DFT results

Y3Rh2Ga3 (Cmcm) / DFT (r2SCAN) / volume-normalized absorption cross section of a small nanosphere in water (400–700 nm): 20 μm²/μm³ / volume-normalized absorption cross section of a small nanosphere in water (700–1350 nm): 6.1 μm²/μm³
La3Pd7Ge4 (C2/m) / DFT (r2SCAN) / volume-normalized absorption cross section of a small nanosphere in water (400–700 nm): 16 μm²/μm³ / volume-normalized absorption cross section of a small nanosphere in water (700–1350 nm): 6.4 μm²/μm³
Sr2LaMn2O7 (I4/mmm) / r2SCAN+U / volume-normalized absorption cross section of a small nanosphere in water (400–700 nm): 8.5 μm²/μm³ / volume-normalized absorption cross section of a small nanosphere in water (700–1350 nm): 19 μm²/μm³
Pd2CuAs (Fm-3m) / DFT (r2SCAN) / volume-normalized absorption cross section of a small nanosphere in water (400–700 nm): 16 μm²/μm³ / volume-normalized absorption cross section of a small nanosphere in water (700–1350 nm): 8.4 μm²/μm³
Pd3AuB (C2/m) / DFT (r2SCAN) / volume-normalized absorption cross section of a small nanosphere in water (400–700 nm): 24 μm²/μm³ / volume-normalized absorption cross section of a small nanosphere in water (700–1350 nm): 5.1 μm²/μm³
AgAl2 (Pmmn) / DFT (r2SCAN) / volume-normalized absorption cross section of a small nanosphere in water (400–700 nm): 7.1 μm²/μm³ / volume-normalized absorption cross section of a small nanosphere in water (700–1350 nm): 1.6 μm²/μm³
CaAg3Zn2 (Cmcm) / DFT (r2SCAN) / volume-normalized absorption cross section of a small nanosphere in water (400–700 nm): 21 μm²/μm³ / volume-normalized absorption cross section of a small nanosphere in water (700–1350 nm): 3.5 μm²/μm³
Au6SnBi (Pmm2) / DFT (r2SCAN) / volume-normalized absorption cross section of a small nanosphere in water (400–700 nm): 14 μm²/μm³ / volume-normalized absorption cross section of a small nanosphere in water (700–1350 nm): 3.4 μm²/μm³
CoRu2Ga3 (P4/mmm) / DFT (r2SCAN) / volume-normalized absorption cross section of a small nanosphere in water (400–700 nm): 18 μm²/μm³ / volume-normalized absorption cross section of a small nanosphere in water (700–1350 nm): 8.1 μm²/μm³
BaRhAuSb2 (P4/nmm) / r2SCAN+rVV10 / volume-normalized absorption cross section of a small nanosphere in water (400–700 nm): 23 μm²/μm³ / volume-normalized absorption cross section of a small nanosphere in water (700–1350 nm): 8.9 μm²/μm³
Ag2SbS3 (Immm) / DFT (r2SCAN) / volume-normalized absorption cross section of a small nanosphere in water (400–700 nm): 10 μm²/μm³ / volume-normalized absorption cross section of a small nanosphere in water (700–1350 nm): 9.8 μm²/μm³
Sc7Al (Fm-3m) / DFT (r2SCAN) / volume-normalized absorption cross section of a small nanosphere in water (400–700 nm): 25 μm²/μm³ / volume-normalized absorption cross section of a small nanosphere in water (700–1350 nm): 5.3 μm²/μm³
NiAuZn (Cm) / DFT (r2SCAN) / volume-normalized absorption cross section of a small nanosphere in water (400–700 nm): 15 μm²/μm³ / volume-normalized absorption cross section of a small nanosphere in water (700–1350 nm): 4.9 μm²/μm³
Sc6C2ON2 (C2/m) / DFT (r2SCAN) / volume-normalized absorption cross section of a small nanosphere in water (400–700 nm): 14 μm²/μm³ / volume-normalized absorption cross section of a small nanosphere in water (700–1350 nm): 4.9 μm²/μm³
TiFe4Al (F-43m) / DFT (r2SCAN) / volume-normalized absorption cross section of a small nanosphere in water (400–700 nm): 13 μm²/μm³ / volume-normalized absorption cross section of a small nanosphere in water (700–1350 nm): 4.1 μm²/μm³
RhPdP (P4/nmm) / DFT (r2SCAN) / volume-normalized absorption cross section of a small nanosphere in water (400–700 nm): 13 μm²/μm³ / volume-normalized absorption cross section of a small nanosphere in water (700–1350 nm): 4.9 μm²/μm³
Ca3In2Ga9 (Immm) / DFT (r2SCAN) / volume-normalized absorption cross section of a small nanosphere in water (400–700 nm): 9.8 μm²/μm³ / volume-normalized absorption cross section of a small nanosphere in water (700–1350 nm): 4.7 μm²/μm³
In2Al (I4/mcm) / DFT (r2SCAN) / volume-normalized absorption cross section of a small nanosphere in water (400–700 nm): 3.6 μm²/μm³ / volume-normalized absorption cross section of a small nanosphere in water (700–1350 nm): 0.98 μm²/μm³
Sc2PTe (R-3m) / DFT (r2SCAN) / volume-normalized absorption cross section of a small nanosphere in water (400–700 nm): 12 μm²/μm³ / volume-normalized absorption cross section of a small nanosphere in water (700–1350 nm): 9.5 μm²/μm³
CaNb2Rh3 (P4/mmm) / DFT (r2SCAN) / volume-normalized absorption cross section of a small nanosphere in water (400–700 nm): 11 μm²/μm³ / volume-normalized absorption cross section of a small nanosphere in water (700–1350 nm): 5.4 μm²/μm³
Sc3NbN4 (Cmmm) / DFT (r2SCAN) / volume-normalized absorption cross section of a small nanosphere in water (400–700 nm): 27 μm²/μm³ / volume-normalized absorption cross section of a small nanosphere in water (700–1350 nm): 11 μm²/μm³
Ta3Sn (P4/mmm) / DFT (r2SCAN) / volume-normalized absorption cross section of a small nanosphere in water (400–700 nm): 11 μm²/μm³ / volume-normalized absorption cross section of a small nanosphere in water (700–1350 nm): 4.1 μm²/μm³
Ga (C2/m) / DFT (r2SCAN) / volume-normalized absorption cross section of a small nanosphere in water (400–700 nm): 3.7 μm²/μm³ / volume-normalized absorption cross section of a small nanosphere in water (700–1350 nm): 1.5 μm²/μm³
YPd2GeSi (I4mm) / DFT (r2SCAN) / volume-normalized absorption cross section of a small nanosphere in water (400–700 nm): 25 μm²/μm³ / volume-normalized absorption cross section of a small nanosphere in water (700–1350 nm): 6.2 μm²/μm³